Simulation summary

ordered Al₀.₂₅In₀.₇₅N in Pm3̄m by RPA@r2SCAN (remark: doubtful: the cell and its end members may not have kept one structure) -> energy of mixing from InN and AlN in the Fm-3m structure 185.8 meV/atom